Calculated properties

NiSi (Pnma); r2SCAN + defect scattering theory (remark: not checked against measurements; this defect holds the excess only above a site fraction of about 1e-02 at 400 °C); residual resistivity per at.% of excess Si (dilute limit, with Si on Ni's site as the compensating defect) 22.4 μΩ cm
orthorhombic ScSi (Cmcm, No. 63); RPBE + defect scattering theory (remark: not checked against measurements; this defect holds the excess only below a site fraction of about 5e-10 at 400 °C); residual resistivity per at.% of excess Si (dilute limit, with Sc vacancy as the compensating defect) 81.8 μΩ cm